[MACE-MPA-0 (machine-learned potential)] tetragonal FePtNi (space group No. 107): K0 = 206 GPa